| crystal | symmetry | theory | result |
|---|---|---|---|
| Chevrel-phase CeMo$_{6}$Se$_{8}$ | R-3, no. 148 | r2SCAN | cerium 5d density of states at the Fermi energy per eV per cerium atom 0.18; cerium 4f density of states at the Fermi energy per eV per cerium atom 0.33; molybdenum 4d density of states at the Fermi energy per eV per molybdenum atom 0.80; selenium 4p density of states at the Fermi energy per eV per selenium atom 0.27 |
| KBeGaAs2 | C2/m | r2SCAN | m$_{e}$* (DOS) 0.44 m₀; effective density of states at the conduction band edge at 300 K 7.2e+18 per cm³; splitting between the lowest and second-lowest conduction bands 0.07 eV; effective mass of holes 0.52 m₀; valence band DOS mass 1.9 m₀; hole effective density of states (Nv) at 300 K 6.6e+19 per cm³ |
| ScMgRh | I4mm | r2SCAN | Rh-site field-gradient asymmetry parameter 0.00 |
| Ca3 In1 N3 | Cmcm, no. 63 | r2SCAN | calculated energy band gap 0.4 eV |
| Pt8 V1 | I4/mmm, no. 139 | r2SCAN | density of states at the Fermi level with spin-orbit coupling 1.04 per eV per atom; spin-orbit-corrected cohesive energy E$_{coh}$ 5.37 eV atom⁻¹ |
| Gd3 In1 S6 | Pnnm, no. 58 | r²SCAN shifted to the HSE06 gap | calculated absorption threshold measured from the band-gap energy 0.56 eV; direct absorption onset at α = 10 μm⁻¹ 3.11 eV; direct optical absorption coefficient α at λ = 589 nm 0.73 per μm; ideal PCE at 0.5 μm absorber thickness (direct transitions only) 15.4 % |
| In1 Ni1 S3 Zr1 | P-1, no. 2 | r2SCAN | density of electronic states at ε$_{F}$ 0.20 per eV per atom |
| S2 Ta1 | R-3m, no. 166 | HSE06 | calculated energy band gap 0.0 eV |
| Ba4 F6 O1 | P4$_{2}$/nmc, no. 137 | r2SCAN | abs(C$_{Q}$) for O 0.931 MHz; position of the highest-frequency peak in the oxygen NQR spectrum 0.279 MHz |
| Br6 K1 La1 Na2 | R3, no. 146 | r²SCAN+rVV10 | energy above the hull (EAH) 58 meV/atom; energy of cohesion 3.62 eV atom⁻¹; density ρ 3.49 g cm⁻³ |
| As1 Pd12 Sn3 | P4/mmm, no. 123 | r2SCAN | density of electronic states at ε$_{F}$ 0.22 per eV per atom |
| C24H20AlCl4P | I-4, #82 | r²SCAN+SOC | energy separation of the spin-split valence bands 3 meV; conduction band spin-splitting energy 0.00 meV |
| C20H20N2O8Zn | P-1 | r²SCAN+rVV10 | energy above the hull (EAH) 190 meV/atom; energy of cohesion 4.98 eV atom⁻¹; density ρ 1.80 g cm⁻³ |
| Mg5 Zr7 | Cm, no. 8 | r2SCAN | mean Bader effective charge Q$_{B}$ of Mg 0.92 e; mean Bader effective charge Q$_{B}$ of Zr -0.64 e |
| Ir2 Pt1 Sc3 | P4/mmm, no. 123 | r2SCAN | density of states at the Fermi level with spin-orbit coupling 0.36 per eV per atom; spin-orbit-corrected cohesive energy E$_{coh}$ 6.15 eV atom⁻¹ |
| As1 Cs1 K1 Na1 | P-3m1, no. 164 | r²SCAN+rVV10 | m$_{e}$* (DOS) 0.18 m₀; effective density of states at the conduction band edge at 300 K 1.9e+18 per cm³; splitting between the lowest and second-lowest conduction bands 1.77 eV; effective mass of holes 3.6 m₀; valence band DOS mass 7.1 m₀; hole effective density of states (Nv) at 300 K 4.7e+20 per cm³ |
| (O2)RhF6 | P-1 | r²SCAN+rVV10 | bulk modulus B$_{0}$ 16 GPa |
| Hf1 Sb1 Te1 | Immm, no. 71 | r²SCAN+rVV10 | density of electronic states at ε$_{F}$ 0.15 per eV per atom |
| Li3 Ni4 O8 Sb1 | C2/m, no. 12 | r²SCAN+U | energy above the hull (EAH) 38 meV/atom; density ρ 5.60 g cm⁻³; formation energy with SOC -1.645 eV atom⁻¹ |
| Al2 Pd8 Sb1 | Imm2, no. 44 | r2SCAN | real part ε$_{1}$ of the complex permittivity for 633 nm light -3.8; imaginary part of the relative permittivity at 633 nm 18 |
| K3YbAt6 | C2 | r²SCAN+rVV10 | per-atom electron population of the occupied At(6p) states 5.5; centroid of the occupied At 6p PDOS (E$_{F}$ = 0) -1.04 eV |
| Cu1 La2 Rb1 S1 Se3 | Cmcm, no. 63 | r²SCAN+rVV10 | volume 28 Å³ per atom |
| La1 Sr5 Zn6 | Cmmm, no. 65 | r2SCAN | width of the hyperbolic region 0.00 eV; mean interband ε″ (800–2500 nm) 34 |
| Ge1 Se3 Si2 Y6 | C2/m, no. 12 | r2SCAN | per-atom electron population of the occupied Si(3p) states 3.3; centroid of the occupied Si 3p PDOS (E$_{F}$ = 0) -1.34 eV; per-atom electron population of the occupied Se(4p) states 4.7; centroid of the occupied Se 4p PDOS (E$_{F}$ = 0) -3.98 eV |